Task: estimate the r2SCAN+rVV10 result for the DyScSe3(1 2 1) surface [Pnma, orthorhombic].
Answer: surface energy 0.8 J/m²

Q: What does r2SCAN give for the (310) surface of NbPO2N2 [I41md]?
A: The surface energy is 1.1 J/m².

Task: estimate the r2SCAN result for the Y2MgAu6(1 1 2) surface [I4/mmm, tetragonal].
Answer: surface energy 1.0 J/m²

Q: What does r2SCAN give for a (0 1 0) slab of zinc germanium nitride (ZnGeN2) [Pca21, orthorhombic]?
A: The surface energy is 1.8 J/m².

Q: What does r2SCAN give for a (3 3 1) slab of holmium dodecaboride (HoB12) [Fm-3m, cubic]?
A: The surface energy is 2.8 J/m².

Task: estimate the PBEsol result for the A15 Ta3Sb(2 1 0) surface.
Answer: surface energy 2.4 J/m²

Task: estimate the r2SCAN result for the LiInP(01-11) surface [P-3m1, trigonal].
Answer: surface energy 0.5 J/m²

Task: estimate the r2SCAN result for the V4S7(0001) surface [P-3, trigonal].
Answer: surface energy 0.4 J/m²

Q: What does r2SCAN give for the Ta2Ru4ZnSn(10-10) surface [R-3m, rhombohedral]?
A: The surface energy is 2.9 J/m².

Task: estimate the r2SCAN result for the (110) surface of Sc6Al2N [Fm-3m].
Answer: surface energy 1.6 J/m²

Q: What does r2SCAN give for the LaSiSb(1 3 1) surface [Cmcm, orthorhombic]?
A: The surface energy is 0.8 J/m².

Q: What does r2SCAN+rVV10 give for the CsSbCl3(1 0 0) surface [Pm-3m, cubic]?
A: The surface energy is 0.1 J/m².

Q: What does r2SCAN give for the TiGeO4(1 0 0) surface [I-4, tetragonal]?
A: The surface energy is 1.0 J/m².

Q: What does r2SCAN give for the (001) surface of Sr3RuO5 [P4/mbm]?
A: The surface energy is 0.7 J/m².

Q: What does r2SCAN+rVV10 give for the CuAuAs2Te2(1 1 2) surface [Cc, monoclinic]?
A: The surface energy is 0.5 J/m².

Q: What does r2SCAN give for the TaCoZn2(3 3 1) surface [Fm-3m, cubic] (remark: perhaps lowered by a distortion)?
A: The surface energy is 1.2 J/m².